{"compound": "Mg,Nb-codoped polar orthorhombic HfO2 (Pca2₁) with 3.12% Mg and 6.25% Nb on the cation sites", "system": "fully relaxed Hf29Nb2MgO64 supercell, one special quasi-random structure", "method": "HSE", "remark": "not checked against measurements", "orientationally averaged ε∞": 4.48}
{"compound": "monoclinic P21/c Hf0.5Zr0.5O2 with 18.8% cation-site Tb doping and 4.69% of O sites vacant for charge compensation", "system": "fully relaxed Hf13Zr13Tb6O61 supercell, one special quasi-random structure", "method": "HSE", "remark": "not checked against measurements", "orientationally averaged ε∞": 4.22}
{"compound": "tetragonal (P42/nmc) ZrO2 with Ga on 3.12% of the cation sites and V on 3.12% of the cation sites", "system": "stress-free, one quasi-random Zr30GaVO64 cell", "method": "HSE", "remark": "not checked against measurements", "orientationally averaged ε∞": 4.74}
{"compound": "monoclinic (P21/c) HfO2 with Ca on 3.12% of the cation sites and Ta on 6.25% of the cation sites", "system": "stress-free, one quasi-random Hf29Ta2CaO64 cell", "method": "r²SCAN", "remark": "not checked against measurements", "orientationally averaged ε∞": 4.58}
{"compound": "monoclinic (P21/c) HfO2 with Sr on 6.25% of the cation sites and Mo on 6.25% of the cation sites", "system": "stress-free, one quasi-random Hf28Sr2Mo2O64 cell", "method": "r2SCAN+rVV10", "remark": "not checked against measurements", "orientationally averaged ε∞": 4.82}
{"compound": "monoclinic La:HfO2 (space group P21/c) with 6.25% La on the cation sublattice, 1.56% compensating vacancies on the O sublattice and sequential dopant filling of adjacent cation layers perpendicular to the polar phase's c axis", "system": "σ = 0, Hf30La2O63 supercell", "method": "r²SCAN", "remark": "not checked against measurements", "orientationally averaged ε∞": 4.53}
{"compound": "t-phase ZrO2 (space group P42/nmc) with 6.25 cation% Ge and 6.25 cation% Ti", "system": "fully relaxed Zr28Ge2Ti2O64 supercell, one special quasi-random structure", "method": "r2SCAN+rVV10", "remark": "not checked against measurements", "orientationally averaged ε∞": 5.11}
{"compound": "monoclinic (P21/c) ZrO2 with Mg on 6.25% of the cation sites and Nb on 12.5% of the cation sites", "system": "stress-free, one quasi-random Zr26Nb4Mg2O64 cell", "method": "r²SCAN", "remark": "not checked against measurements", "orientationally averaged ε∞": 4.94}
{"compound": "polar orthorhombic (Pca21) HfO2 with La on 3.12% of the cation sites and V on 3.12% of the cation sites", "system": "stress-free, one quasi-random Hf30LaVO64 cell", "method": "r²SCAN", "remark": "not checked against measurements", "orientationally averaged ε∞": 4.80}
{"compound": "monoclinic (P21/c) Hf0.5Zr0.5O2 with Tb on 6.25% of the cation sites and compensating vacancies on 1.56% of the O sites", "system": "stress-free, one quasi-random Hf15Zr15Tb2O63 cell", "method": "r²SCAN", "remark": "not checked against measurements", "orientationally averaged ε∞": 4.62}
{"compound": "tetragonal (P42/nmc) Hf0.5Zr0.5O2 with La on 12.5% of the cation sites and F on 6.25% of the anion sites", "system": "stress-free, one quasi-random Hf14Zr14La4O60F4 cell", "method": "DFT-LDA", "remark": "not checked against measurements; the tetragonal cell is distorted, and is tetragonal only on average", "orientationally averaged ε∞": 5.13}
{"compound": "polar Pca2₁ Hf0.5Zr0.5O2 containing Ho on 12.5% of cation sites together with compensating O-site vacancies on 3.12% of O sites", "system": "fully relaxed Hf14Zr14Ho4O62 supercell, one special quasi-random structure", "method": "r2SCAN+rVV10", "remark": "not checked against measurements", "orientationally averaged ε∞": 4.75}
{"compound": "P21/c monoclinic phase of ZrO2 with Si dopants on 3.12% of cation sites and Ti co-dopants on 3.12%", "system": "fully relaxed Zr30SiTiO64 supercell, one special quasi-random structure", "method": "r2SCAN+rVV10", "remark": "not checked against measurements", "orientationally averaged ε∞": 4.86}
{"compound": "P21/c monoclinic phase of Hf0.5Zr0.5O2 with Sr dopants on 6.25% of cation sites and Nb co-dopants on 12.5%", "system": "fully relaxed Hf13Zr13Nb4Sr2O64 supercell, one special quasi-random structure", "method": "DFT-LDA", "remark": "not checked against measurements", "orientationally averaged ε∞": 5.31}
{"compound": "polar orthorhombic ZrO2 (space group Pca2_1) with 6.25% of the cations replaced by V and 3.12% of the anions replaced by N", "system": "fully relaxed Zr30V2O62N2 supercell, one special quasi-random structure", "method": "HSE", "remark": "not checked against measurements", "orientationally averaged ε∞": 4.80}
{"compound": "P21/c monoclinic phase of HfO2 with Sr dopants on 3.12% of cation sites and Nb co-dopants on 6.25%", "system": "fully relaxed Hf29Nb2SrO64 supercell, one special quasi-random structure", "method": "r2SCAN+rVV10", "remark": "not checked against measurements", "orientationally averaged ε∞": 4.68}
{"compound": "La/H co-substituted tetragonal HfO2 of space group P42/nmc, with La on 6.25% of cation sites and H on 3.12% of anion sites", "system": "fully relaxed Hf30La2O62H2 supercell, one special quasi-random structure", "method": "GGA-PBEsol", "remark": "not checked against measurements; the tetragonal cell is distorted, and is tetragonal only on average", "orientationally averaged ε∞": 5.19}
{"compound": "t-phase Hf0.5Zr0.5O2 (space group P42/nmc) with 9.38 cation% Al and 9.38 cation% V", "system": "fully relaxed Hf13Zr13Al3V3O64 supercell, one special quasi-random structure", "method": "r²SCAN", "remark": "not checked against measurements; the tetragonal cell is distorted, and is tetragonal only on average", "orientationally averaged ε∞": 4.92}
{"compound": "Sc,V-codoped polar orthorhombic HfO2 (Pca2₁) with 9.38% Sc and 9.38% V on the cation sites", "system": "fully relaxed Hf26Sc3V3O64 supercell, one special quasi-random structure", "method": "r²SCAN", "remark": "not checked against measurements", "orientationally averaged ε∞": 5.02}
{"compound": "monoclinic (P21/c) HfO2 with Se on 3.12% of the anion sites", "system": "σ = 0, Hf32O62Se2 supercell", "method": "DFT-LDA", "remark": "not checked against measurements", "orientationally averaged ε∞": 5.33}
{"compound": "S-substituted tetragonal ZrO2 (P42/nmc) with S on 1.56% of the anion sites", "system": "σ = 0, Zr32O63S supercell", "method": "r2SCAN+rVV10", "remark": "not checked against measurements; the tetragonal cell is distorted, and is tetragonal only on average", "orientationally averaged ε∞": 5.15}
{"compound": "tetragonal (P42/nmc) Hf0.75Zr0.25O2 with Gd on 6.25% of the cation sites and compensating vacancies on 1.56% of the O sites", "system": "stress-free, one quasi-random Hf23Zr7Gd2O63 cell", "method": "DFT-LDA", "remark": "not checked against measurements", "orientationally averaged ε∞": 5.25}
{"compound": "V/N co-substituted tetragonal ZrO2 of space group P42/nmc, with V on 3.12% of cation sites and N on 1.56% of anion sites", "system": "fully relaxed Zr31VO63N supercell, one special quasi-random structure", "method": "HSE", "remark": "not checked against measurements", "orientationally averaged ε∞": 4.81}
{"compound": "Ba,Ta-codoped polar orthorhombic ZrO2 (Pca2₁) with 6.25% Ba and 12.5% Ta on the cation sites", "system": "fully relaxed Zr26Ta4Ba2O64 supercell, one special quasi-random structure", "method": "GGA-PBEsol", "remark": "not checked against measurements", "orientationally averaged ε∞": 5.60}
{"compound": "tetragonal (P42/nmc) Hf0.25Zr0.75O2 with Mg on 6.25% of the cation sites and compensating vacancies on 3.12% of the O sites", "system": "stress-free, one quasi-random Zr23Hf7Mg2O62 cell", "method": "DFT-LDA", "remark": "not checked against measurements", "orientationally averaged ε∞": 5.32}
{"compound": "P21/c monoclinic phase of Hf0.5Zr0.5O2 with Y dopants on 3.12% of cation sites and P co-dopants on 3.12%", "system": "fully relaxed Hf15Zr15YPO64 supercell, one special quasi-random structure", "method": "r2SCAN+rVV10", "remark": "not checked against measurements", "orientationally averaged ε∞": 4.64}
{"compound": "monoclinic HfO2 (P21/c) with compensating vacancies on 3.12% of the O sites and 12.5 cat.% La successively filling adjacent cation planes perpendicular to the b axis of the polar phase", "system": "σ = 0, Hf28La4O62 supercell", "method": "GGA-PBEsol", "remark": "not checked against measurements", "orientationally averaged ε∞": 4.92}
{"compound": "P21/c monoclinic phase of ZrO2 with La dopants on 12.5% of cation sites and W co-dopants on 6.25%", "system": "fully relaxed Zr26La4W2O64 supercell, one special quasi-random structure", "method": "DFT-LDA", "remark": "not checked against measurements; the monoclinic phase is strongly distorted", "orientationally averaged ε∞": 5.35}
{"compound": "Ge,Ce-codoped polar orthorhombic Hf0.5Zr0.5O2 (Pca2₁) with 3.12% Ge and 3.12% Ce on the cation sites", "system": "fully relaxed Hf15Zr15GeCeO64 supercell, one special quasi-random structure", "method": "r2SCAN+rVV10", "remark": "not checked against measurements", "orientationally averaged ε∞": 4.95}
{"compound": "P21/c monoclinic phase of HfO2 with Y dopants on 12.5% of cation sites and Mo co-dopants on 6.25%", "system": "fully relaxed Hf26Y4Mo2O64 supercell, one special quasi-random structure", "method": "GGA-PBEsol", "remark": "not checked against measurements", "orientationally averaged ε∞": 5.20}
{"compound": "t-phase HfO2 (space group P42/nmc) with 6.25 cation% Ca and 12.5 cation% Ta", "system": "fully relaxed Hf26Ta4Ca2O64 supercell, one special quasi-random structure", "method": "r²SCAN", "remark": "not checked against measurements; the tetragonal cell is distorted, and is tetragonal only on average", "orientationally averaged ε∞": 4.66}
{"compound": "P21/c monoclinic phase of Hf0.5Zr0.5O2 with Al dopants on 6.25% of cation sites and P co-dopants on 6.25%", "system": "fully relaxed Hf14Zr14Al2P2O64 supercell, one special quasi-random structure", "method": "DFT-LDA", "remark": "not checked against measurements; a more distorted form of the stress-free monoclinic phase is lower", "orientationally averaged ε∞": 4.88}